Simulation summary

compound	symmetry	system	theory	remark	result
TaRuPt2	P4/mmm	W substituting for Ta, 1 in 8	rVV10	-	density of states within about 0.4 eV of the Fermi level 0.544 states/eV per atom
Li11MgNi4Ag2	Cm	-	PBEsol	-	density of states within about 0.4 eV of the Fermi level 0.390 states/eV per atom; energy of mixing from Mg6Ni2Ag and Li6Ni2Ag in the P-3m1 structure -4.134 meV/atom
Pt6AuIn	P4/mmm	Ga substituting for Pt (next to 4 Au and 8 Pt), 1 in 24	PBEsol	-	density of states within about 0.4 eV of the Fermi level 0.831 states/eV per atom
MgSc6Cu5	Cmmm	-	r2SCAN	-	density of states within about 0.4 eV of the Fermi level 0.754 states/eV per atom
Y2CuGeBi	P63/mmc	neutral vacant Y site, 30 atoms per supercell	r2SCAN	-	density of states within about 0.4 eV of the Fermi level 0.354 states/eV per atom
Ca4MgAg	P4/mmm	In substituting for Mg, 25% In	r2SCAN	-	density of states within about 0.4 eV of the Fermi level 0.785 states/eV per atom
ordered Si0.5Ge0.25Sn0.25	Imm2	neutral vacant Ge site, 32 atoms per supercell	HSE06	-	density of states within about 0.4 eV of the Fermi level 0.164 states/eV per atom
BaPtBiO6	P312	neutral Pt interstitial, 27 atoms per supercell	PBEsol	-	density of states within about 0.4 eV of the Fermi level 0.282 states/eV per atom
Y4ScP5	I4/m	neutral Y interstitial, 30 atoms per supercell	vdW-DF2	-	density of states within about 0.4 eV of the Fermi level 0.264 states/eV per atom
V2WFe	Fm-3m	neutral vacant W site, 32 atoms per supercell	LDA (VWN)	doubtful: the average over energy may be far from the value at the Fermi level itself, and can even change the other way	density of states within about 0.4 eV of the Fermi level 0.871 states/eV per atom
Sc3Pd2Ni	P4/mmm	neutral O interstitial, 24-atom cell	HSE06	-	density of states within about 0.4 eV of the Fermi level 0.475 states/eV per atom
Hf2Ni2Sn	P42/mnm	-	HSE03	-	density of states within about 0.4 eV of the Fermi level 0.352 states/eV per atom
Ti3C2O	C2/m	neutral Ti vacancy (site 1 of 2), 36-atom cell	HSE06	-	density of states within about 0.4 eV of the Fermi level 0.224 states/eV per atom
SrAgCu2Sb2	P-3m1	In dopant on a Sb site, site fraction 1/8	HSE06	-	density of states within about 0.4 eV of the Fermi level 0.257 states/eV per atom
Ta2W2Mo3P7	P3m1	-	HISS	-	density of states within about 0.4 eV of the Fermi level 0.255 states/eV per atom
Nb4IrPd3Si4	Pm	Mo dopant on a Nb site (site 3 of 4), site fraction 1/8	r2SCAN	-	density of states within about 0.4 eV of the Fermi level 0.493 states/eV per atom
Sn2Si6C7Ge	Cm	As dopant on a C site (site 2 of 7), site fraction 1/14	HSE06	doubtful: the cell isn't fully relaxed	density of states within about 0.4 eV of the Fermi level 0.089 states/eV per atom
Sc6MnAs2	P-62m	neutral H interstitial, 27-atom cell	r2SCAN	-	density of states within about 0.4 eV of the Fermi level 0.803 states/eV per atom
Hf3BSe3	P21/m	neutral vacant Se site (5-fold site), 28 atoms per supercell	r2SCAN	-	density of states within about 0.4 eV of the Fermi level 0.293 states/eV per atom
niobium	Im-3m	Zn on a lattice site, site fraction 1/32	vdW-DF3-opt1	-	density of states within about 0.4 eV of the Fermi level 1.306 states/eV per atom
Hf4IrAu	P4/mmm	In dopant on an Au site, dopant: In, 11.1%	r2SCAN	-	density of states within about 0.4 eV of the Fermi level 0.523 states/eV per atom
Ta3NbV2C6	P4mm	Hf dopant on a vanadium site (site 1 of 2), site fraction 1/8	r2SCAN-L	-	density of states within about 0.4 eV of the Fermi level 0.409 states/eV per atom
Gd3Ni3Al2Ga	Amm2	-	WC	-	density of states within about 0.4 eV of the Fermi level 0.729 states/eV per atom; spin polarisation near the Fermi level -1.26 %; largest spin moment on one atom 6.974 μB
PdTe2	P-3m1	Cd substituting for Pd, 11.1% Cd	HSE06	-	density of states within about 0.4 eV of the Fermi level 0.419 states/eV per atom
Pd2Au	I4/mmm	neutral interstitial B, 27 atoms per supercell	LDA	-	density of states within about 0.4 eV of the Fermi level 1.029 states/eV per atom
Ta5WC6	C2/m	neutral Ta vacancy (site 3 of 3), 36-atom cell	MS1	-	density of states within about 0.4 eV of the Fermi level 0.259 states/eV per atom
Ti6PtNiSi8	Pm	neutral antisite Ni on the Si sublattice (site 7 of 8), 32 atoms per supercell	r2SCAN+rVV10	-	density of states within about 0.4 eV of the Fermi level 0.563 states/eV per atom
Ti4C3O	R-3m	-	r2SCAN	-	density of states within about 0.4 eV of the Fermi level 0.396 states/eV per atom
nickel diphosphide	Pnnm	Cu dopant on a Ni site, site fraction 1/8	BLYP	-	density of states within about 0.4 eV of the Fermi level 0.295 states/eV per atom
Ta2V3Sn	P63/mmc	-	r2SCAN+SOC	-	density of states within about 0.4 eV of the Fermi level 1.080 states/eV per atom
hexagonal Ni3In	-	Au dopant on an In site, site fraction 1/6	PBEsol	-	density of states within about 0.4 eV of the Fermi level 1.247 states/eV per atom; spin polarisation near the Fermi level -25.65 %; net spin moment of the cell 4.114 μB; largest spin moment on one atom 0.264 μB
YScPt2	P21/m	-	r2SCAN	-	density of states within about 0.4 eV of the Fermi level 0.509 states/eV per atom